La3Cu (space group Imm2, No. 44) by PET-MAD-S 1.6 (machine-learned potential) (remark: without LO-TO splitting) => top zone-centre optical mode 127 cm-1
Ca3HfZr2N6 (space group C2/m, No. 12) by GGA-PBEsol (remark: without LO-TO splitting) => top zone-centre optical mode 609 cm-1
FrGaS2 (space group C2/c, No. 15) by PET-MAD-S 1.6 (machine-learned potential) (remark: without LO-TO splitting) => top zone-centre optical mode 381 cm-1
In8Sn3 (space group C2/m, No. 12) by MACE-MPA-0 (machine-learned potential) (remark: doubtful: it relaxed to a cell whose proportions differ from the given one's by over 8%; without LO-TO splitting) => top zone-centre optical mode 99 cm-1